Calculated properties

Q: What does r2SCAN+rVV10 give for SrMgSb2 [P4/nmm, #129]?
A: The unscreened intraband plasma energy is 4.42 eV, the lowest unscreened intraband plasma energy over electric-field directions is 0.23 eV, the energy of the lowest plasmon mode is 1.83 eV, the transparency window width above the plasmon energy is 0.00 eV, the solar absorptance of an opaque sample is 54 % and the daylight transmittance of a 10 nm film is 66 %.